Calculated properties

crystal; symmetry; system; functional; lattice thermal conductivity (a) [W/(m K)]; lattice thermal conductivity (b) [W/(m K)]; lattice thermal conductivity (c) [W/(m K)]
BaCaO2; Pnma; at 300 K; r²SCAN; 3.1; 4.6; 3.3